compound  space group  case  theory  remark  result
ZrC  Fm-3m, no. 225  interstitial Ni diffusion  DFT-r2SCAN  -  Bader charge of Ni (in the lowest state) -0.02 e; magnetic moment of Ni (in the lowest state) 0 μB; relaxation volume (in the lowest state) 14.6 Å³; shortest Ni-C distance (in the lowest state) 2.04 Å; shortest Ni-Zr distance (in the lowest state) 2.29 Å
nickel interstitial in amorphous AlN  -  in the +1 charge state, mean over the most stable site of each cell  DFT-r2SCAN  a learned potential made the glass  Bader charge of Ni 0.28 e; net spin moment 1 μB
Au  Fm-3m  Ni migration by the vacancy mechanism, on Au's site, paired with a vacancy of Au  DFT-r2SCAN  -  Bader charge of Ni (at the transition state) 0.54 e; magnetic moment of Ni (at the transition state) 1.09 μB; relaxation volume (at the transition state) -8.4 Å³; shortest Ni-Au distance (at the transition state) 2.57 Å